DFT results

At the r2SCAN+SOC level, NbTa2VC4 (11-20) (No. 160) (6.2-Å-thick slab) shows a calculated band gap of 0.00 eV.

According to r2SCAN+D3(BJ), Mg2BaO3 (100) (No. 71) (7.1-Å-thick slab) has an electron affinity of 1.47 eV.

According to PBEsol, CoPdAg2F6 (110) (No. 2) (9.6-Å-thick slab) has a work function of 6.32 eV.

According to PBEsol, AlNiRhY2 (No. 44) has an energy of formation of -0.71 eV per atom.